Relaxed structures from a DFT study of interstitial O near the interface of Si4O5N2 on Si(001)

They can include metastable forms and reference structures, such as a clean host or a free molecule. Learned potentials proposed many of the starting structures, and made any amorphous part.

A periodic cell (H6N22O55Si154, charge -2), relaxed in r2SCAN:
237
Lattice="11.5491 0 0 0 11.5491 0 -0.5436 -0.5228 28.8671" pbc="T T T"
O 10.914 7.301 0.161
O 3.302 11.342 0.294
O 0.404 11.364 0.275
Si 10.31 11.422 0.495
Si 2.206 3.56 0.647
Si 9.301 3.842 0.569
O 5.136 6.033 0.577
Si 4.564 7.545 0.642
Si 4.943 11.261 0.612
Si 5.205 3.283 0.824
Si 9.47 7.46 1.009
Si 2.267 7.606 1.008
Si 1.85 11.368 1.106
Si 9.559 1.792 1.804
O 5.548 8.089 1.82
Si 5.466 5.245 2.023
Si 1.791 5.536 2.003
Si 9.553 9.597 1.958
Si 5.486 1.458 2.128
Si 1.836 1.84 2.225
Si 9.374 5.524 2.22
Si 5.529 9.681 2.273
Si 1.819 9.444 2.37
Si 7.58 1.741 3.252
Si 11.351 1.877 3.404
Si 7.379 5.63 3.398
Si 11.402 5.581 3.413
Si 7.609 9.679 3.376
Si 3.645 5.579 3.49
Si 11.341 9.481 3.511
Si 3.696 1.746 3.622
Si 3.688 9.595 3.732
Si 7.479 3.679 4.719
Si 7.486 7.636 4.688
Si 11.359 -0.076 4.787
Si 7.575 -0.041 4.813
Si 11.37 3.73 4.847
Si 11.349 7.522 4.805
Si 3.691 3.71 4.905
Si 3.691 7.538 4.86
Si 3.634 -0.074 5.053
Si 9.397 3.743 6.139
Si 9.391 7.565 6.116
Si 5.651 -0.087 6.225
Si 9.467 -0.077 6.191
Si 1.738 3.72 6.225
Si 5.634 3.712 6.21
Si 1.733 7.57 6.175
Si 5.631 7.589 6.173
Si 1.661 -0.076 6.266
Si 9.435 1.843 7.545
Si 5.634 5.666 7.547
Si 9.4 5.671 7.519
Si 1.698 9.504 7.535
Si 5.604 9.512 7.546
Si 9.424 9.501 7.498
Si 1.709 1.835 7.618
Si 5.617 1.813 7.592
Si 1.741 5.668 7.562
Si 3.672 1.818 8.924
Si 7.534 1.812 8.938
Si 11.327 1.861 8.944
Si 3.687 5.683 8.918
Si 7.521 5.672 8.941
Si 11.34 5.692 8.887
Si 3.639 9.536 8.874
Si 7.523 9.518 8.909
Si 11.333 9.512 8.889
Si 11.319 -0.102 10.245
Si 3.648 -0.111 10.271
Si 7.515 -0.118 10.298
Si 3.678 3.741 10.28
Si 7.51 3.734 10.28
Si 11.34 3.796 10.28
Si -0.191 7.616 10.275
Si 3.651 7.64 10.268
Si 7.516 7.613 10.292
Si 1.695 -0.086 11.59
Si 5.565 -0.081 11.642
Si 1.731 3.751 11.615
Si 9.418 3.759 11.633
Si 9.449 7.638 11.641
Si 5.572 7.698 11.633
Si 9.445 -0.105 11.663
Si 5.602 3.75 11.654
Si 1.735 7.604 11.66
Si 5.539 5.748 12.911
Si 9.403 5.699 12.948
Si 1.662 1.817 12.971
Si 5.544 1.818 13.032
Si 9.408 1.837 12.996
Si 1.753 5.638 13.006
Si 1.771 9.577 12.984
Si 9.473 9.535 13.062
Si 5.662 9.603 13.079
Si 7.444 5.907 14.231
Si 3.562 1.862 14.328
Si -0.234 5.458 14.278
Si -0.242 1.724 14.395
Si 7.489 1.869 14.376
Si 3.698 5.589 14.363
Si -0.118 9.414 14.393
Si 3.692 9.715 14.373
Si 7.609 9.72 14.504
Si 7.129 3.95 15.395
O 3.484 8.557 15.488
Si -0.059 7.36 15.584
Si 3.71 0.039 15.743
Si -0.204 -0.228 15.774
Si 11.177 3.589 15.825
Si 3.538 3.711 15.753
Si 7.48 7.767 15.766
Si 7.662 0.108 15.98
Si 3.831 7.077 16.185
Si 5.613 0.937 16.746
Si 8.954 3.908 16.756
Si 9.509 7.137 16.805
Si 5.406 4.586 16.915
Si 1.737 0.153 16.99
H 1.654 1.638 17.122
Si 1.598 4.242 17.068
Si 1.678 6.678 17.059
N 9.291 5.468 17.407
Si 5.686 7.807 17.394
Si 9.668 -0.054 17.457
O 8.273 2.877 17.904
O 5.242 9.229 18.193
O 1.396 7.697 18.34
O 5.942 4.025 18.433
O 10.216 1.093 18.538
N 5.683 1.383 18.471
N 9.864 7.607 18.47
O 9.494 10.204 18.452
O 1.936 3.571 18.551
O 6.384 6.858 18.552
Si 6.847 2.707 18.691
Si 9.734 5.971 18.952
Si 1.881 -0.202 19.313
Si 9.434 8.915 19.434
N 3.637 -0.328 19.498
O 11.125 5.324 19.488
Si 4.432 9.65 19.548
Si 4.571 1.129 19.757
Si 1.772 8.229 19.803
Si 7.202 7.014 19.938
O 3.374 8.459 19.884
Si 10.873 1.248 20.026
N 1.058 1.342 19.952
Si 1.925 2.889 20.015
N 7.847 8.626 20.021
N 1.181 9.891 20.067
O 7.352 2.363 20.196
N 8.526 5.873 20.151
N 3.481 2.336 20.539
O 7.605 -0.333 20.782
Si 0.435 5.548 20.849
O 1.305 6.966 20.79
O 10.377 8.986 20.812
O 5.469 9.653 20.793
O 10.585 -0.065 20.916
O 10.164 2.437 20.899
O 1.328 4.146 20.988
H 6.211 6.813 20.998
Si 7.063 9.714 21.055
Si 7.051 1.137 21.233
Si -0.093 10.157 21.19
N 5.376 1.001 21.343
Si 9.022 5.566 21.752
Si 3.883 1.466 22.036
H 2.942 0.34 22.084
N 10.748 5.746 22.066
O 8.606 4.083 22.247
Si 9.255 2.603 22.255
O 8.011 1.57 22.47
O 8.126 6.631 22.596
O 7.36 9.235 22.598
O 0.549 10.366 22.681
Si 7.255 7.784 23.313
O 5.661 7.411 23.367
O 3.928 1.978 23.593
O 10.19 2.406 23.554
Si 10.965 6.109 23.731
H 1.293 4.714 23.752
O 10.804 7.705 24.056
Si 1.014 10.87 24.171
H 7.088 4.363 24.343
N 0.874 5.433 24.327
O 3.234 8.07 24.33
O 2.523 -0.106 24.396
O 9.665 5.498 24.505
O 0.075 0.539 24.659
Si 4.719 7.501 24.68
Si 3.59 1.019 24.898
Si 10.498 1.654 24.943
N 7.846 7.731 24.925
N 0.877 9.454 25.118
N 7.116 4.937 25.174
Si 8.391 6.068 25.331
Si 10.904 8.725 25.322
O 4.933 0.267 25.407
O 4.61 6.017 25.369
O 9.794 9.895 25.414
Si 2.203 8.485 25.536
O 9.217 0.906 25.597
N 5.383 8.614 25.811
O 10.995 2.783 25.975
Si 1.358 5.538 25.978
Si 7.064 8.821 26.028
N 7.28 10.543 26.013
O 3.047 1.951 26.105
Si 5.739 5.136 26.168
O 1.824 7.066 26.223
Si 8.91 10.998 26.233
O 2.49 4.463 26.4
Si 5.943 -0.086 26.645
O 2.965 9.379 26.635
O 10.878 7.894 26.704
N 5.107 3.662 26.787
Si 3.415 3.274 27.009
N 0.011 5.249 27.017
N 8.867 6.143 26.959
Si 4.457 9.102 27.161
O 6.502 1.293 27.291
Si -0.389 3.607 27.35
O 6.295 6.032 27.415
Si 10.459 6.5 27.43
O 7.453 8.377 27.547
O 9.234 10.994 27.823
Si 6.089 2.745 27.926
N 5.102 10.54 27.866
Si 7.625 6.794 27.958
O 0.742 2.823 28.182
O 4.374 7.885 28.201
O 9.904 3.588 28.329
O 7.447 3.445 28.453
H 1.202 7.341 28.522
N 3.202 2.975 28.718

A periodic cell (H6N22O55Si154), relaxed in r2SCAN:
237
Lattice="11.5491 0 0 0 11.5491 0 -0.5436 -0.5228 28.8671" pbc="T T T"
O 10.909 7.291 0.166
O 0.4 11.342 0.296
O 3.311 11.315 0.323
Si 10.306 11.41 0.5
Si 2.199 3.553 0.646
Si 9.298 3.841 0.57
O 5.154 6.02 0.587
Si 4.577 7.531 0.649
Si 4.954 11.249 0.624
Si 5.199 3.28 0.819
Si 9.466 7.444 1.005
Si 2.278 7.581 1.011
Si 1.851 11.343 1.116
Si 9.568 1.783 1.806
O 5.564 8.066 1.832
Si 5.476 5.231 2.031
Si 1.798 5.519 2.016
Si 9.559 9.574 1.963
Si 5.494 1.454 2.128
Si 1.846 1.82 2.222
Si 9.379 5.511 2.229
Si 5.544 9.657 2.282
Si 1.826 9.415 2.375
Si 7.593 1.712 3.257
Si 11.364 1.848 3.401
Si 7.392 5.596 3.416
Si 11.41 5.55 3.42
Si 7.624 9.644 3.39
Si 3.655 5.552 3.5
Si 11.348 9.444 3.511
Si 3.706 1.716 3.622
Si 3.698 9.557 3.734
Si 7.508 3.638 4.728
Si 7.508 7.6 4.703
Si 7.594 -0.073 4.815
Si 11.395 3.691 4.846
Si 11.367 7.487 4.808
Si 11.376 11.439 4.776
Si 3.712 3.676 4.907
Si 3.709 7.504 4.868
Si 3.654 11.44 5.045
Si 9.434 3.684 6.146
Si 9.42 7.518 6.132
Si 1.76 3.671 6.227
Si 5.656 3.66 6.208
Si 1.748 7.522 6.183
Si 5.651 7.545 6.181
Si 1.681 11.425 6.247
Si 5.67 11.418 6.217
Si 9.492 11.432 6.185
Si 5.664 5.613 7.545
Si 9.444 5.605 7.524
Si 1.725 9.465 7.529
Si 5.634 9.472 7.546
Si 9.463 9.467 7.501
Si 1.741 1.771 7.606
Si 5.643 1.758 7.59
Si 9.476 1.784 7.56
Si 1.763 5.613 7.571
Si 3.697 1.744 8.917
Si 7.561 1.751 8.932
Si 3.715 5.615 8.912
Si 7.561 5.598 8.926
Si 11.374 5.616 8.918
Si 3.666 9.485 8.864
Si 7.56 9.477 8.899
Si 11.375 9.474 8.898
Si -0.166 1.771 8.953
Si 7.585 7.549 10.241
Si 3.686 7.582 10.242
Si -0.152 -0.17 10.305
Si 3.682 -0.178 10.277
Si 7.556 -0.166 10.305
Si -0.158 3.685 10.292
Si 3.698 3.663 10.266
Si 7.533 3.665 10.277
Si -0.145 7.572 10.263
Si 5.644 7.6 11.548
Si 5.6 -0.174 11.641
Si 1.783 3.646 11.643
Si 9.451 3.643 11.611
Si 5.609 3.653 11.641
Si 1.773 7.55 11.649
Si 9.495 7.598 11.622
Si 1.786 -0.179 11.68
Si 9.482 -0.16 11.68
Si 9.502 5.61 12.841
Si 5.556 5.672 12.845
Si 5.563 1.721 13.038
Si 9.451 1.763 13.047
Si 1.775 5.58 12.964
Si 5.742 9.462 13.005
Si 1.751 1.739 13.066
Si 1.858 9.457 13.07
Si 9.509 9.489 13.073
Si 7.535 5.769 14.039
Si -0.195 5.452 14.254
Si 3.71 5.652 14.315
Si -0.188 1.729 14.441
Si 7.495 1.724 14.386
Si -0.096 9.43 14.415
Si 3.864 9.368 14.375
Si 3.66 1.767 14.473
Si 7.613 9.619 14.506
Si 7.342 3.858 15.29
Si -0.108 7.375 15.543
Si 7.547 7.545 15.585
Si 3.952 -0.254 15.694
Si -0.283 -0.206 15.802
Si -0.253 3.63 15.842
Si 3.62 3.788 15.761
Si 3.758 7.474 15.852
Si 7.656 -0.005 16.066
O 2.716 10.748 16.651
Si 9.076 3.866 16.759
Si 5.632 4.444 16.8
Si 9.495 7.092 16.782
Si 5.791 6.797 16.938
Si 1.703 6.907 16.944
H 1.926 1.588 17.001
Si 1.713 4.382 17.083
Si 1.503 0.159 17.196
Si 5.651 -0.04 17.308
N 9.293 5.436 17.42
Si 9.645 -0.02 17.497
O 8.31 2.767 17.792
O 5.375 10.134 18.222
O 1.364 7.854 18.253
N 5.649 1.355 18.421
O 6.048 3.965 18.352
N 9.759 7.646 18.424
O 10.249 1.129 18.55
O 6.282 6.973 18.499
O 9.458 10.248 18.48
Si 6.902 2.607 18.612
O 1.946 3.705 18.57
Si 9.694 6.017 18.958
Si 9.36 8.944 19.433
Si 1.778 -0.025 19.47
O 11.127 5.457 19.473
Si 4.402 9.963 19.537
N 3.517 -0.082 19.578
O 3.404 8.681 19.569
Si 1.799 8.387 19.716
Si 4.517 1.331 19.773
Si 7.12 7.061 19.887
N 7.769 8.669 20.017
Si 10.834 1.338 20.074
N 1.009 1.526 20.052
O 7.393 2.322 20.118
Si 1.903 3.06 20.063
N 8.473 5.927 20.13
N 1.177 9.985 20.142
N 3.472 2.536 20.572
O 1.346 7.114 20.704
O 7.549 -0.298 20.814
Si 0.433 5.72 20.834
O 10.333 9.025 20.784
O 5.381 9.736 20.81
O 10.573 -0.007 20.924
O 10.091 2.511 20.914
H 6.12 6.827 20.93
O 1.323 4.324 21
Si 6.984 9.752 21.07
Si 7.026 1.185 21.238
Si -0.146 10.188 21.223
N 5.345 1.15 21.326
Si 8.996 5.655 21.74
N 10.731 5.878 22.039
H 2.885 0.523 22.081
Si 3.868 1.612 22.066
O 8.593 4.173 22.25
Si 9.208 2.683 22.287
O 7.95 1.665 22.476
O 8.084 6.712 22.559
O 7.286 9.281 22.606
O 0.472 10.386 22.718
Si 7.212 7.828 23.323
O 5.626 7.431 23.371
O 3.945 2.044 23.638
O 10.144 2.447 23.573
H 1.247 4.737 23.737
Si 10.95 6.171 23.726
O 10.797 7.756 24.079
Si 0.987 10.907 24.191
H 7.066 4.395 24.331
N 0.852 5.469 24.313
O 3.215 8.102 24.342
O 2.501 -0.059 24.368
O 9.637 5.545 24.465
O 0.051 0.582 24.666
Si 4.694 7.52 24.691
Si 3.575 1.044 24.911
N 7.825 7.759 24.923
Si 10.467 1.686 24.957
N 0.869 9.499 25.15
N 7.1 4.963 25.166
Si 8.374 6.096 25.321
O 4.905 0.272 25.419
O 4.588 6.035 25.377
Si 10.897 8.765 25.352
O 9.781 9.928 25.429
O 9.193 0.935 25.617
Si 2.189 8.514 25.553
N 5.369 8.626 25.823
O 10.975 2.814 25.983
Si 1.345 5.558 25.967
Si 7.05 8.838 26.04
N 7.265 10.559 26.023
O 3.025 1.961 26.126
Si 5.725 5.153 26.166
O 1.804 7.086 26.221
Si 8.891 11.022 26.246
O 2.473 4.478 26.396
Si 5.925 -0.075 26.651
O 10.869 7.927 26.729
O 2.954 9.39 26.663
N 5.094 3.678 26.789
N 8.862 6.163 26.946
Si 3.401 3.293 27.009
N 0.002 5.269 27.012
Si 4.449 9.108 27.176
O 6.486 1.304 27.293
Si -0.398 3.632 27.356
O 6.287 6.04 27.417
Si 10.451 6.519 27.428
O 7.445 8.388 27.558
O 9.222 11.005 27.838
Si 6.08 2.759 27.921
N 5.1 10.544 27.881
Si 7.618 6.801 27.952
O 0.725 2.835 28.19
O 4.373 7.891 28.221
O 9.898 3.617 28.342
O 7.438 3.446 28.468
H 1.211 7.306 28.525
N 3.193 2.984 28.724

A periodic cell (H6N22O55Si154), relaxed in r2SCAN:
237
Lattice="11.5491 0 0 0 11.5491 0 -0.5436 -0.5228 28.8671" pbc="T T T"
O 10.915 7.297 0.168
O 3.305 11.337 0.315
O 0.397 11.362 0.295
Si 10.303 11.424 0.496
Si 9.301 3.848 0.569
O 5.144 6.03 0.586
Si 4.57 7.542 0.647
Si 4.947 11.258 0.619
Si 2.201 3.562 0.652
Si 5.203 3.287 0.826
Si 9.469 7.455 1.004
Si 2.271 7.599 1.008
Si 1.848 11.362 1.114
Si 9.56 1.795 1.807
O 5.549 8.078 1.837
Si 5.47 5.244 2.031
Si 1.791 5.535 2.011
Si 9.552 9.589 1.955
Si 5.486 1.46 2.133
Si 1.837 1.835 2.23
Si 9.376 5.523 2.225
Si 5.531 9.671 2.28
Si 1.818 9.434 2.371
Si 7.582 1.731 3.258
Si 11.352 1.87 3.406
Si 7.385 5.619 3.408
Si 11.403 5.571 3.418
Si 7.613 9.665 3.381
Si 3.646 5.571 3.498
Si 11.338 9.468 3.506
Si 3.696 1.734 3.627
Si 3.686 9.579 3.734
Si 7.489 3.665 4.723
Si 7.492 7.624 4.695
Si 7.578 -0.055 4.812
Si 11.375 3.717 4.849
Si 11.352 7.512 4.802
Si 11.36 11.46 4.777
Si 3.694 3.699 4.908
Si 3.694 7.525 4.865
Si 3.637 -0.09 5.048
Si 9.407 3.724 6.146
Si 9.401 7.551 6.123
Si 1.661 -0.099 6.25
Si 5.654 -0.108 6.216
Si 9.472 -0.091 6.184
Si 1.74 3.698 6.228
Si 5.639 3.689 6.207
Si 1.73 7.548 6.177
Si 5.635 7.571 6.175
Si 9.444 1.819 7.548
Si 5.644 5.644 7.543
Si 9.411 5.651 7.525
Si 1.701 9.488 7.528
Si 5.612 9.496 7.544
Si 9.437 9.494 7.501
Si 1.714 1.799 7.605
Si 5.621 1.786 7.584
Si 1.738 5.645 7.569
Si 3.673 1.78 8.909
Si 7.535 1.785 8.929
Si 11.345 1.812 8.94
Si 3.692 5.654 8.905
Si 7.53 5.655 8.937
Si 11.343 5.657 8.911
Si 3.642 9.514 8.862
Si 7.531 9.506 8.903
Si 11.348 9.502 8.895
Si 3.654 7.616 10.246
Si 3.65 -0.142 10.265
Si 7.523 -0.134 10.301
Si 11.346 -0.129 10.281
Si -0.189 3.726 10.28
Si 3.679 3.703 10.253
Si 7.522 3.709 10.261
Si -0.184 7.605 10.267
Si 7.524 7.601 10.279
Si 1.734 -0.111 11.637
Si 5.564 -0.112 11.634
Si 1.756 3.704 11.618
Si 5.6 3.725 11.612
Si 9.43 3.659 11.613
Si 1.74 7.592 11.645
Si 9.455 7.611 11.632
Si 5.573 7.688 11.607
Si 9.445 -0.157 11.677
Si 9.472 5.62 12.854
Si 5.537 5.725 12.852
Si 1.726 1.801 13.033
Si 5.563 1.805 12.999
Si 9.434 1.762 13.037
Si 1.744 5.622 12.965
Si 1.767 9.534 13.018
Si 9.443 9.49 13.087
Si 5.622 9.576 13.079
Si 7.507 5.776 14.061
Si -0.219 5.43 14.258
Si 3.688 5.711 14.305
Si -0.199 1.695 14.422
Si 7.479 1.72 14.37
Si 3.659 1.963 14.393
Si -0.145 9.411 14.403
Si 3.68 9.808 14.402
Si 7.541 9.62 14.524
Si 7.323 3.843 15.286
Si -0.119 7.347 15.546
Si 7.501 7.541 15.618
O 3.597 8.8 15.693
Si -0.181 -0.245 15.805
Si 3.736 0.129 15.786
Si -0.289 3.578 15.827
Si 3.579 3.873 15.754
Si 7.621 -0.017 16.054
Si 3.7 7.228 16.113
Si 9.057 3.843 16.756
Si 5.632 4.396 16.814
Si 9.478 7.07 16.786
Si 1.74 0.202 17.023
Si 5.808 6.717 17.018
Si 1.597 6.753 17.036
H 1.604 1.691 17.083
Si 1.637 4.31 17.099
Si 5.573 -0.029 17.292
N 9.293 5.409 17.424
Si 9.687 -0.055 17.481
O 8.308 2.738 17.791
O 5.326 10.104 18.152
O 1.303 7.797 18.281
O 6.037 3.907 18.364
N 9.776 7.612 18.424
O 10.25 1.099 18.541
N 5.668 1.311 18.458
O 9.481 10.214 18.462
Si 6.913 2.566 18.629
O 1.976 3.643 18.566
O 6.312 6.907 18.565
Si 9.715 5.986 18.96
Si 1.848 -0.074 19.366
Si 9.398 8.918 19.429
O 11.15 5.429 19.475
O 3.403 8.646 19.53
Si 4.422 9.916 19.515
N 3.562 -0.125 19.619
Si 1.798 8.351 19.71
Si 4.549 1.29 19.812
Si 7.165 7.031 19.931
Si 10.867 1.299 20.048
N 1.046 1.453 19.98
N 7.813 8.641 20.024
O 7.419 2.297 20.133
Si 1.925 3 20.056
N 8.51 5.897 20.148
N 1.189 9.973 20.069
N 3.49 2.495 20.591
O 1.375 7.079 20.721
O 7.564 -0.325 20.813
Si 0.459 5.679 20.84
O 10.383 9.003 20.771
O 5.417 9.677 20.767
O 10.589 -0.029 20.919
O 10.151 2.486 20.9
O 1.334 4.268 20.989
H 6.175 6.818 20.986
Si 7.014 9.722 21.063
Si -0.102 10.181 21.193
Si 7.059 1.159 21.254
N 5.378 1.131 21.366
Si 9.03 5.622 21.755
N 10.761 5.846 22.049
H 2.917 0.492 22.108
Si 3.889 1.589 22.091
O 8.628 4.135 22.246
Si 9.261 2.653 22.272
O 8.013 1.624 22.474
O 8.114 6.68 22.575
O 7.299 9.252 22.602
O 0.54 10.373 22.682
Si 7.23 7.801 23.323
O 5.644 7.405 23.375
O 10.198 2.439 23.561
O 3.949 2.044 23.656
Si 10.97 6.153 23.734
H 1.253 4.709 23.758
O 10.807 7.74 24.077
Si 1.014 10.89 24.173
H 7.081 4.376 24.345
N 0.872 5.458 24.322
O 3.23 8.088 24.339
O 2.523 -0.073 24.381
O 9.655 5.528 24.473
O 0.068 0.556 24.647
Si 4.709 7.507 24.692
Si 3.586 1.039 24.926
Si 10.497 1.671 24.948
N 7.84 7.747 24.925
N 0.882 9.483 25.132
N 7.113 4.952 25.175
Si 8.389 6.084 25.326
Si 10.909 8.755 25.347
O 4.923 0.275 25.424
O 4.6 6.026 25.384
O 9.793 9.918 25.429
Si 2.202 8.503 25.546
O 9.212 0.927 25.598
N 5.382 8.621 25.819
O 11 2.795 25.982
Si 1.357 5.552 25.976
Si 7.063 8.834 26.034
N 7.277 10.556 26.02
O 3.033 1.95 26.143
Si 5.736 5.145 26.172
O 1.816 7.08 26.224
Si 8.905 11.02 26.238
O 2.484 4.472 26.402
Si 5.94 -0.077 26.655
O 10.882 7.919 26.726
O 2.965 9.387 26.653
N 5.102 3.671 26.795
Si 3.408 3.288 27.019
N 0.011 5.261 27.017
N 8.872 6.157 26.951
Si 4.459 9.107 27.17
O 6.5 1.3 27.305
Si -0.39 3.622 27.353
O 6.296 6.037 27.421
Si 10.462 6.515 27.432
O 7.456 8.386 27.553
O 9.228 11.018 27.831
Si 6.087 2.755 27.928
N 5.105 10.543 27.88
Si 7.627 6.801 27.952
O 0.732 2.832 28.195
O 4.38 7.893 28.217
O 9.901 3.603 28.333
O 7.44 3.454 28.47
H 1.204 7.328 28.523
N 3.197 2.99 28.733

A periodic cell (H6N22O55Si154), relaxed in r2SCAN:
237
Lattice="11.5491 0 0 0 11.5491 0 -0.5436 -0.5228 28.8671" pbc="T T T"
O 10.906 7.294 0.168
O 3.305 11.332 0.322
O 0.397 11.356 0.297
Si 10.302 11.419 0.498
Si 9.294 3.845 0.571
O 5.146 6.026 0.59
Si 4.948 11.256 0.622
Si 2.194 3.558 0.651
Si 4.571 7.539 0.651
Si 5.195 3.284 0.824
Si 9.462 7.452 1.006
Si 2.272 7.592 1.011
Si 1.847 11.356 1.117
Si 9.562 1.792 1.81
O 5.555 8.075 1.837
Si 5.47 5.238 2.034
Si 1.793 5.529 2.016
Si 9.553 9.585 1.96
Si 5.489 1.459 2.133
Si 1.838 1.83 2.231
Si 9.375 5.519 2.228
Si 5.536 9.667 2.282
Si 1.821 9.428 2.374
Si 7.586 1.725 3.262
Si 11.355 1.864 3.409
Si 7.388 5.609 3.416
Si 11.404 5.564 3.421
Si 7.618 9.659 3.387
Si 3.649 5.565 3.502
Si 11.343 9.462 3.509
Si 3.699 1.728 3.627
Si 3.692 9.572 3.735
Si 7.499 3.655 4.732
Si 7.501 7.616 4.7
Si 7.587 -0.06 4.817
Si 11.362 7.505 4.805
Si 11.368 11.454 4.779
Si 3.702 3.691 4.91
Si 11.382 3.71 4.854
Si 3.703 7.519 4.869
Si 3.646 11.454 5.049
Si 9.415 7.542 6.127
Si 9.484 -0.099 6.188
Si 1.75 3.691 6.232
Si 5.646 3.679 6.212
Si 9.419 3.71 6.158
Si 1.74 7.542 6.181
Si 5.646 7.564 6.181
Si 5.662 11.434 6.22
Si 1.672 -0.106 6.251
Si 5.655 5.634 7.547
Si 9.43 5.643 7.531
Si 1.716 9.482 7.532
Si 5.625 9.489 7.549
Si 9.454 9.486 7.503
Si 1.73 1.79 7.609
Si 5.633 1.777 7.592
Si 9.465 1.803 7.564
Si 1.752 5.637 7.573
Si 3.686 1.766 8.918
Si 7.55 1.772 8.936
Si 3.705 5.648 8.911
Si 7.546 5.645 8.937
Si 11.362 5.644 8.921
Si 3.657 9.505 8.868
Si 7.55 9.498 8.903
Si 11.365 9.494 8.9
Si 11.373 1.792 8.956
Si -0.165 -0.151 10.307
Si 3.671 -0.156 10.277
Si 7.542 -0.148 10.309
Si -0.16 3.711 10.291
Si 3.699 3.693 10.255
Si 7.556 3.7 10.262
Si -0.166 7.597 10.271
Si 3.665 7.609 10.256
Si 7.533 7.593 10.274
Si 5.584 -0.148 11.646
Si 1.785 3.689 11.632
Si 5.631 3.724 11.598
Si 9.461 3.654 11.626
Si 9.464 7.604 11.617
Si 5.588 7.681 11.611
Si 1.774 -0.161 11.679
Si 9.468 -0.151 11.681
Si 1.754 7.576 11.66
Si 5.556 5.714 12.846
Si 9.504 5.624 12.852
Si 1.776 1.774 13.037
Si 5.632 1.793 12.962
Si 1.778 5.609 12.976
Si 9.48 1.76 13.063
Si 1.792 9.484 13.085
Si 9.438 9.486 13.059
Si 5.596 9.551 13.115
Si 7.534 5.785 14.044
Si 3.743 1.916 14.35
Si -0.192 5.465 14.268
Si 3.723 5.72 14.316
Si -0.134 1.733 14.447
Si 7.51 1.739 14.382
Si -0.178 9.413 14.389
Si 7.551 9.618 14.507
Si 3.681 9.48 14.555
Si 7.341 3.871 15.293
Si -0.102 7.381 15.569
Si 7.536 7.55 15.601
Si 3.904 0.013 15.683
Si 3.628 3.841 15.732
Si -0.24 -0.228 15.776
Si -0.253 3.622 15.84
Si 3.726 7.509 15.908
Si 7.626 -0.021 16.047
H 2.667 0.515 16.556
Si 9.074 3.858 16.762
Si 5.63 4.454 16.802
Si 9.496 7.081 16.788
Si 5.775 6.807 16.949
Si 1.706 6.867 16.971
O 2.303 9.553 17.01
Si 1.712 4.361 17.056
Si 1.573 10.934 17.155
Si 5.611 -0.046 17.327
N 9.304 5.424 17.426
Si 9.657 -0.045 17.48
O 8.3 2.76 17.79
O 5.349 10.098 18.186
O 6.032 3.946 18.349
N 5.654 1.33 18.44
O 1.359 7.522 18.425
N 9.775 7.628 18.428
O 10.225 1.11 18.532
O 1.98 3.623 18.516
O 6.281 6.961 18.509
O 9.477 10.222 18.462
Si 6.898 2.598 18.618
Si 9.711 6.002 18.966
Si 1.809 -0.09 19.411
Si 9.375 8.926 19.431
O 11.134 5.438 19.495
Si 4.398 9.901 19.522
N 3.536 -0.128 19.573
O 3.42 8.607 19.621
Si 4.526 1.288 19.791
Si 1.819 8.291 19.762
Si 7.132 7.047 19.889
Si 10.851 1.299 20.039
N 1.031 1.461 19.951
Si 1.916 3.01 20.021
N 7.784 8.655 20.006
O 7.39 2.314 20.124
N 8.482 5.913 20.132
N 1.188 9.923 20.111
N 3.474 2.493 20.567
O 7.556 -0.314 20.8
O 1.355 7.084 20.844
O 10.34 9.003 20.787
O 5.399 9.711 20.783
O 10.601 -0.041 20.897
O 10.13 2.473 20.901
Si 0.444 5.683 20.859
H 6.137 6.821 20.938
O 1.325 4.265 20.963
Si 6.997 9.734 21.058
Si 7.036 1.166 21.239
Si -0.12 10.155 21.207
N 5.354 1.124 21.344
Si 8.999 5.625 21.742
H 2.892 0.494 22.086
Si 3.869 1.588 22.073
N 10.73 5.831 22.054
O 8.599 4.134 22.229
Si 9.236 2.654 22.269
O 7.983 1.629 22.466
O 8.085 6.678 22.569
O 7.294 9.258 22.593
O 0.501 10.374 22.7
Si 7.215 7.808 23.318
O 5.628 7.419 23.371
O 3.935 2.036 23.64
O 10.167 2.438 23.562
Si 10.947 6.149 23.734
H 1.237 4.708 23.759
O 10.792 7.737 24.08
Si 0.994 10.892 24.182
H 7.062 4.384 24.342
N 0.852 5.455 24.322
O 3.216 8.094 24.342
O 2.507 -0.072 24.375
O 9.635 5.526 24.477
O 0.056 0.565 24.655
Si 4.695 7.513 24.691
Si 3.573 1.037 24.916
Si 10.478 1.676 24.95
N 7.825 7.75 24.921
N 0.868 9.485 25.141
N 7.096 4.955 25.174
Si 8.372 6.087 25.326
Si 10.895 8.753 25.347
O 4.91 0.274 25.42
O 4.586 6.031 25.382
O 9.781 9.918 25.428
O 9.199 0.928 25.605
Si 2.188 8.505 25.551
N 5.369 8.624 25.82
O 10.984 2.801 25.98
Si 1.343 5.552 25.974
Si 7.051 8.835 26.034
N 7.266 10.557 26.021
O 3.024 1.955 26.131
Si 5.721 5.149 26.172
O 1.803 7.08 26.224
Si 8.894 11.019 26.241
O 2.471 4.472 26.403
Si 5.928 -0.076 26.652
O 10.868 7.919 26.728
O 2.952 9.385 26.66
N 5.091 3.674 26.795
Si 3.398 3.288 27.015
N -0.001 5.262 27.018
N 8.858 6.159 26.952
Si 4.448 9.108 27.173
O 6.488 1.303 27.299
Si -0.4 3.623 27.354
O 6.283 6.039 27.422
Si 10.449 6.514 27.431
O 7.444 8.387 27.554
O 9.223 11.012 27.834
Si 6.077 2.756 27.926
N 5.097 10.545 27.88
Si 7.615 6.802 27.953
O 0.721 2.832 28.197
O 4.374 7.895 28.221
O 9.89 3.603 28.333
O 7.431 3.451 28.475
H 1.204 7.318 28.526
N 3.189 2.984 28.73
